Calculated properties

| Formula | Space group | Case | Method | Calculated energy band gap [eV] |
|---|---|---|---|---|
| BiSbAlS4Br | Cm, No. 8 | (001)-plane biaxial strain: -2.4% | r²SCAN+D3(BJ) | 1.7 |
| Sn3In5Au2 | P1, No. 1 | - | DFT (r2SCAN) | 0.0 |
| V3HfP2 | I4mm, No. 107 | (110)-plane biaxial strain: +0.75% | HISS | 0.0 |
| MgAg5 | R32, No. 155 | - | HSE03 | 0.0 |